First-principles data

* amorphous InGaZnO4, Zn atom (bonded to 5 O; to 4 O without the defect; 2.48 Å from the defect) at interstitial H (charge -1; as a hydroxyl; nearest metals Zn at 2.3 Å, Zn at 2.5 Å, Ga at 2.6 Å, Zn at 2.6 Å and Ga at 2.7 Å): r2SCAN meta-GGA (remark: such values missed their lab check; a learned potential made the glass; metals trap two of the electrons, and in HSE06 such forms are almost never as stable as charge +1) ⁶⁷Zn NMR quadrupolar coupling parameter C_Q 17.6 MHz, ηQ 0.42
* a-In–Ga–Zn–O with cation ratio In:Ga:Zn = 1:1:2, Zn atom (bonded to 5 O at 1.92 to 2.44 Å), defect-free quenched configuration #2: HSE06 on r²SCAN geometries (remark: such values missed their lab check; a learned potential made the glass) ⁶⁷Zn NMR quadrupolar coupling parameter C_Q 21.6 MHz
* a-In–Ga–Zn–O with cation ratio In:Ga:Zn = 2:1:3, Zn atom (bonded to 4 O; to 5 O without the defect; 2.02 Å from the defect) at an O vacancy (charge 0; the missing O was bonded to 1 In, 2 Ga and 1 Zn; nearest metals Ga at 1.5 Å, In at 1.9 Å, Zn at 2.0 Å, Ga at 2.4 Å and In at 3.2 Å): HSE06 on r²SCAN geometries (remark: such values missed their lab check; a learned potential made the glass) ⁶⁷Zn NMR quadrupolar coupling parameter C_Q 13.7 MHz
* amorphous In-Zn oxide (In:Zn = 1:1), Zn atom (bonded to 5 O at 1.93 to 2.48 Å), defect-free, quenched sample 3: LAK on r²SCAN geometries (remark: such values missed their lab check; a learned potential made the glass) ⁶⁷Zn NMR quadrupolar coupling parameter C_Q -22.7 MHz
* a-In–Ga–Zn–O with cation ratio In:Ga:Zn = 1:3:2, Zn atom (bonded to 4 O; 2.85 Å from the defect) at interstitial H (charge -1; as H on metal; nearest metals Zn at 1.6 Å, Ga at 1.8 Å, Zn at 2.8 Å, Zn at 2.9 Å and Ga at 2.9 Å): r2SCAN meta-GGA (remark: such values missed their lab check; a learned potential made the glass; usually not the lowest form at this charge) ⁶⁷Zn NMR quadrupolar coupling parameter C_Q 25.8 MHz, ηQ 0.44
* amorphous In-Zn-O with In:Zn = 1:2, Zn atom (bonded to 4 O; 2.77 Å from the defect) at interstitial H (charge +1; as a hydroxyl; nearest metals Zn at 2.4 Å, Zn at 2.6 Å, Zn at 2.6 Å, In at 2.7 Å and Zn at 2.8 Å): HSE06 on r²SCAN geometries (remark: such values missed their lab check; a learned potential made the glass) ⁶⁷Zn NMR quadrupolar coupling parameter C_Q 29.3 MHz
* a-In–Ga–Zn–O with cation ratio In:Ga:Zn = 4:2:3, Zn atom (bonded to 4 O at 1.93 to 2.00 Å), defect-free quenched configuration #6: r²SCAN with semicore states (remark: such values missed their lab check; a learned potential made the glass) ⁶⁷Zn NMR quadrupolar coupling parameter C_Q 14.2 MHz
* amorphous Ga-Zn-O with Ga:Zn = 1:5, Zn atom (neighbours O at 1.96, 2.03 and 2.03 Å; H at 1.65 Å; nearest metal Zn at 2.77 Å; 1.65 Å from the defect) at interstitial H (charge -1; as H on metal; nearest metals Zn at 1.6 Å, Zn at 1.8 Å, Zn at 2.6 Å, Ga at 2.9 Å and Zn at 3.2 Å): LAK on r²SCAN geometries (remark: such values missed their lab check; a learned potential made the glass; usually not the lowest form at this charge) ⁶⁷Zn NMR quadrupolar coupling parameter C_Q 19.1 MHz, ηQ 0.35
* amorphous In-Zn-O with In:Zn = 1:3, Zn atom (bonded to 4 O; 2.49 Å from the defect) at an O vacancy holding one H (charge +1; as H on metal; the missing O was bonded to 1 In and 3 Zn; nearest metals Zn at 1.7 Å, In at 2.1 Å, Zn at 2.2 Å, Zn at 2.5 Å and Zn at 3.1 Å): r2SCAN meta-GGA (remark: such values missed their lab check; a learned potential made the glass; the sign means little, as η is near 1) ⁶⁷Zn NMR quadrupolar coupling parameter C_Q 18.5 MHz, ηQ 0.96
* a-In–Ga–Zn–O with cation ratio In:Ga:Zn = 1:3:6, Zn atom (bonded to 5 O at 1.98 to 2.47 Å), defect-free quenched configuration #4: r²SCAN with semicore states (remark: such values missed their lab check; a learned potential made the glass) ⁶⁷Zn NMR quadrupolar coupling parameter C_Q -14.4 MHz
* a-In–Ga–Zn–O with cation ratio In:Ga:Zn = 5:1:6, Zn atom (bonded to 4 O at 1.90 to 2.04 Å) (the lower in coupling of 2 such), defect-free quenched configuration #4: r2SCAN meta-GGA (remark: such values missed their lab check; a learned potential made the glass) ⁶⁷Zn NMR quadrupolar coupling parameter C_Q -20.9 MHz, ηQ 0.45
* a-In–Ga–Zn–O with cation ratio In:Ga:Zn = 1:1:4, Zn atom (bonded to 4 O; 3.90 Å from the defect) at an O vacancy holding two H (charge 0; as two H on metals; the missing O was bonded to 2 Ga and 1 Zn; nearest metals Zn at 1.9 Å, Ga at 1.9 Å, Ga at 2.1 Å, Ga at 3.0 Å and Ga at 3.1 Å): LAK on r²SCAN geometries (remark: such values missed their lab check; a learned potential made the glass; includes a lasting rearrangement of the glass; the sign means little, as η is near 1) ⁶⁷Zn NMR quadrupolar coupling parameter C_Q -10.0 MHz
* amorphous In-Zn oxide (In:Zn = 1:5), Zn atom (bonded to 4 O; 3.96 Å from the defect) at an O vacancy holding two H (charge +2; as one H on metal and a hydroxyl; the missing O was bonded to 1 In and 3 Zn; nearest metals Zn at 1.9 Å, Zn at 2.2 Å, In at 2.3 Å, Zn at 2.8 Å and Zn at 3.1 Å): LAK on r²SCAN geometries (remark: such values missed their lab check; a learned potential made the glass) ⁶⁷Zn NMR quadrupolar coupling parameter C_Q 23.9 MHz
* a-In–Ga–Zn–O with cation ratio In:Ga:Zn = 5:1:3, Zn atom (bonded to 4 O; to 5 O without the defect; 2.50 Å from the defect) at an O vacancy (charge +2; the missing O was bonded to 2 In and 2 Zn; nearest metals In at 2.4 Å, Zn at 2.5 Å, Zn at 2.5 Å, In at 2.7 Å and Zn at 3.0 Å): r2SCAN meta-GGA (remark: such values missed their lab check; a learned potential made the glass) ⁶⁷Zn NMR quadrupolar coupling parameter C_Q 37.6 MHz, ηQ 0.29
* a-In–Ga–Zn–O with cation ratio In:Ga:Zn = 2:2:1, Zn atom (bonded to 5 O; 3.77 Å from the defect) at interstitial H (charge -1; as a hydroxyl; nearest metals In at 2.5 Å, In at 2.7 Å, Ga at 2.8 Å, In at 2.8 Å and In at 2.9 Å): LAK on r²SCAN geometries (remark: such values missed their lab check; a learned potential made the glass; metals trap two of the electrons, and in HSE06 such forms are almost never as stable as charge +1) ⁶⁷Zn NMR quadrupolar coupling parameter C_Q -30.0 MHz
* amorphous Ga-Zn oxide (Ga:Zn = 1:2), Zn atom (bonded to 4 O at 1.88 to 2.17 Å), defect-free, quenched sample 2: LAK on r²SCAN geometries (remark: such values missed their lab check; a learned potential made the glass) ⁶⁷Zn NMR quadrupolar coupling parameter C_Q 27.2 MHz